{"formula": "SiH2I2 adsorbed on bare TiSi2(001), Strukturbericht type C54", "case": "intact molecule, surface coverage 0.64 nm^-2", "xc": "rev-vdW-DF2", "remark": "the thin slab distorts; the surface is metastable, as it has a lower form; at best metastable, as a reacted form is lower in r2SCAN+rVV10", "minimum I-Ti distance between adsorbate I and surface Ti [Å]": 2.86}
{"formula": "SiH2I2/TiN(100), clean surface", "case": "intact molecule, surface coverage 0.86 nm^-2", "xc": "vdW-DF2", "remark": "partly dissociated, with a bond stretched by over 18%", "minimum I-Ti distance between adsorbate I and surface Ti [Å]": 2.92}